Simulation summary

Task: estimate the rev-vdW-DF2 result for Br₂I₂OW (space group P1, triclinic).
Answer: effective mass of electrons 0.41 m_e

Q: What does HSE06+D3(BJ) give for C₅H₅Br₅ (space group P2₁/c, monoclinic)?
A: The computed min. direct gap is 4.978 eV.